Calculated properties

When α-lithium antimonide is calculated with DFT (PBEsol), the mean electron effective mass is 0.28 m_e.